crystal  symmetry  system  method  heat of formation [eV/atom]
orthorhombic LiNiSi2  Cmcm  -  PBE  -0.4
tetragonal Na2MnF5  P4/m  -  r2SCAN+U  -2.8
Pt2MnGa  I4/mmm  -  PBE  -0.5
orthorhombic YAuBi  Pnma  -  r2SCAN  -0.7
monoclinic RbKNb2O6  Pm  -  r2SCANh  -2.7
trigonal ScMg5Pt6Sn3  P3m1  -  PBE  -0.8
Mn4Zn3Ga  P4/mmm  -  r2SCAN  -0.1
monoclinic NbTe2  C2/m  spin-unpolarized  r2SCAN+rVV10  -0.5
orthorhombic CsSnF3  Cmcm  -  r2SCAN+rVV10  -2.7
tetragonal LaPt2Si2  P4/nmm  spin-unpolarized  PBE  -1.1
rhombohedral RbSc(CN2)2  R-3m  -  r2SCAN  -0.7
orthorhombic CsSn2O3F3  F222  -  r2SCAN  -2.3